Computed values

With PBEsol, we obtain for MnVO4 in Cmcm (remark: doubtful: it includes the strain energy of another functional's geometry) a formation energy of -2.05 eV atom⁻¹. With optB86b-vdW, we obtain for ordered W0.5Mo0.5Te2 in No. 31 (remark: doubtful: it includes the strain energy of another functional's geometry) a formation energy of -0.15 eV atom⁻¹.